Computed values

At the PBEsol level, monoclinic HfPbSi₂CGe₃ in Cm shows an elastic Debye temperature of 260.7 K.
At the LDA level, orthorhombic SnGe₃Si₆ in Imm2 shows an elastic Debye temperature of 445.2 K.
According to MACE-MPA-0+D3(BJ) (machine-learned potential), orthorhombic Sn₅PbSiO₈ in Imm2 has an elastic Debye temperature of 173.1 K.
According to PBEsol, orthorhombic TaRu₅ in Cmmm has an elastic Debye temperature of 456.2 K.
According to PBEsol, rhombohedral Ga₃VO₇ in R3m has an elastic Debye temperature of 487.4 K.
At the PBEsol level, Al2BiSbO8 in Cmmm shows an elastic Debye temperature of 604.3 K.
At the HSE12s level, orthorhombic CsRb₄Cl₅ in Immm shows an elastic Debye temperature of 163.5 K.
At the HSE12s level, Ti3Pt3GeSi2 in Imm2 shows an elastic Debye temperature of 379.3 K.
According to PBEsol, orthorhombic Hg₄SSe₂Te in Cmmm has an elastic Debye temperature of 165.8 K.
At the PBEsol level, BeCuAs in R-3m shows an elastic Debye temperature of 342.1 K.
According to PBEsol, tetragonal TaAu₃ in P4/mmm has an elastic Debye temperature of 211.6 K.
According to PBEsol, rhombohedral Zn₄SSeTe₂ in R3m has an elastic Debye temperature of 255.5 K.